{"compound": "SnGe2STe2", "space_group": "Imm2", "method": "PBEsol", "V/N [Å³/atom]": 25.7}
{"compound": "Ca5Pt4", "space_group": "C2/m", "method": "r2SCAN", "V/N [Å³/atom]": 24.0}